Computed values

According to PBEsol, AlFe3Si (space group Pm-3m, #221) has a density of 5.270 g/cm^3, an average nearest-neighbor distance of 2.233 Å, a unit-cell parameter a of 4.124 Å and a mean Si-site bond distance (CN = 6) of 2.062 Å.

At the PBE level, rutile VO2 (space group P42/mnm) shows a density of 4.603 g/cm^3, an average nearest-neighbor distance of 1.925 Å, a unit-cell parameter a of 4.588 Å, a lattice parameter c of 2.843 Å and a mean V-site bond distance (CN = 6) of 1.932 Å. Experiment gives it a density of 4.65 g/cm³ (C4 (rutile type)) and a = 4.55, c = 2.86 Å (rutile, high-temperature phase, above 68 C).

At the PBEsol level, luzonite-type In0.25Ga0.75As (-1.2% (001) biaxial strain) shows a density of 5.469 g/cm^3, an average nearest-neighbor distance of 2.472 Å, a shortest bond length from As to its first coordination sphere of 2.456 Å, a longest center-to-vertex distance in the As coordination polyhedron of 2.582 Å and an ε⊥ (normal to the (001) plane) of 1.142 %.

At the PBEsol level, NiPtCu6 (space group P4/mmm, #123) shows a density of 11.20 g/cm^3, an average nearest-neighbor distance of 2.512 Å, a unit-cell parameter a of 3.625 Å, a lattice parameter c of 7.162 Å and an average distance from the Cu site to its first coordination shell of 2.628 Å.